Computed values

Within RPBE on rescaled r²SCAN geometries, P(i) migration in tantalum(III) nitride in P-62m (stable configuration: substitutional P on the N sublattice plus the ejected N atom) (remark: not checked against measurements; the small cell strains the interstitial, raising its energy; the small cell strains the saddle, raising its energy; a lower path may have been missed) is found to have a migration barrier for diffusion along [001] (without zero-point energy) of 4.38 eV and a migration barrier for diffusion along [001] (with zero-point energy from r2SCAN) of 4.35 eV.
P(i) migration in titanium disilicide in Cmcm (stable configuration: substitutional P on the Si sublattice plus the ejected Si atom) was studied in r2SCAN meta-GGA (remark: not checked against measurements; the lowest interstitial has a host atom off its site, which may take a high barrier to reach; in the undisturbed crystal it would dissolve less, bind to vacancies more strongly and perhaps move faster; a lower path may have been missed; reaching this path from the most stable site may cost more), where its migration barrier for diffusion along [001] (without zero-point energy) equals 0.87 eV and its migration barrier for diffusion along [001] (with zero-point energy) equals 0.86 eV.
Within r²SCAN+rVV10 on rescaled r²SCAN geometries, B(i) migration in dititanium nitride in P42/mnm (remark: not checked against measurements) is found to have a migration barrier for diffusion along [001] (without zero-point energy) of 0.53 eV and a migration barrier for diffusion along [001] (with zero-point energy from r2SCAN) of 0.50 eV.